| compound | space group | case | functional | remark | theoretical band gap Eg [eV] |
|---|---|---|---|---|---|
| C30H18 | P21/c | - | PBE0-1/3 | - | 4.47 |
| orthorhombic Mg2Ca2SiGe | Pmn2_1, no. 31 | - | PBEsol | - | 0.00 |
| hexagonal AlCu3 | P6_3/mmc, no. 194 | -2.25% (10-10) biaxial strain | PBEsol | - | 0.00 |
| rhombohedral Er2NO | R-3m, no. 166 | - | r²SCAN+SOC | not the ground state | 0.00 |
| tetragonal PbGaPt2Ca | P4/nmm, no. 129 | -0.8% (001) biaxial strain | v2-sregTM | - | 0.00 |
| monoclinic C20H14N2S6 | P2_1/c, no. 14 | 3 GPa | HSE06+D3(BJ) | - | 1.31 |
| triclinic Zn5Te2SSe2 | P1, no. 1 | P1 ordered phase, 61% dissimilar pairs | r²SCANh | - | 2.42 |
| C8H6N2O2Te4 | P-1 | +3% biaxial strain in the (010) plane | r²SCAN-L | doubtful: the gap is so narrow that the bands may be crossed or inverted | 0.10 |
| LuScTl2Se4 | P2/m | - | HSE06 | - | 1.23 |
| tetragonal Pb3GaIr4La2 | P-4m2, no. 115 | - | HSE06 | - | 0.00 |
| orthorhombic Ni2Co3IrRu2 | Pmmm, no. 47 | -1.5% (001) biaxial strain | PBEsol+DMFT | - | 0.00 |
| Pb4Cu4TeSSe4 | P-1 | on the lattice of Ba4Cu4TeSSe4 | WC | - | 0.00 |
| trigonal Cd3Mg3Se2Te4 | P3m1, no. 156 | - | PBEsol+U+SOC | - | 0.63 |
| fct iron platinum | - | 2 GPa | HSE06 | - | 0.00 |
| hexagonal ScCsS2 | P6_3/mmc, no. 194 | - | r2SCAN | - | 2.07 |
| rhombohedral Ru5Nb2 | R-3m, no. 166 | at the lattice parameters of Mo2Ru5 | HSE06 | - | 0.00 |